At the PBEsol on HSE06 geometries level, the H–Sr complex (H_i–Sr_Hf) in polar orthorhombic hafnia [Pca21] (charge 0, spin 1/2, about C1 symmetry, nucleus: O with 1 O at 2.06 Å, 2 Hf at 2.08 to 2.09 Å and 1 Sr at 2.32 Å, with the most spin) (remark: this charge is never the stable one; the electron may be partly the host's own) shows an isotropic ¹⁷O hyperfine coupling a of -37.7 MHz, an axial ¹⁷O hyperfine coupling b (A∥ = a + 2b) of -79.1 MHz, a quadrupole coupling eQVzz/h of ¹⁷O of -7.54 MHz and a net spin on the atom (in its Voronoi cell) of 0.500 electrons.